Computed values

According to r²SCAN ΔSCF on HSE06 geometries, a Ga atom (bonded to 4 As at 2.49 to 2.83 Å; 2.5 Å from the defect's centre; 2.5 Å into the In0.5Ga0.5As from the interface) at an As dangling bond (backed by one As, one Ga and one In) (charge -1; 1.0 Å into the In0.5Ga0.5As from the interface) in a stack of Al2O3 on arsenic-terminated (001) In0.5Ga0.5As (remark: atoms' shifts narrowly missed their lab check; one small model of the interface; the alloy is an ordered stand-in) has a Ga 2p binding energy minus its average over interior sites of the In0.5Ga0.5As without the defect of -0.19 eV.
At the r²SCAN ΔSCF level, a pair made of aluminum at the gallium position and a nitrogen interstitial in wurtzite GaN (charge -1, atom: Ga with 4 N at 1.80 to 1.96 Å, 1.8 Å from the defect) (remark: such values missed their lab check, which had only other elements) shows a ΔEB(Ga 2p) relative to the perfect crystal of -0.86 eV, an initial-state component of the gallium 2p XPS chemical shift, referenced to the defect-free host of -0.76 eV and a final-state term of the Ga 2p CLS (referenced to the defect-free bulk) of -0.10 eV.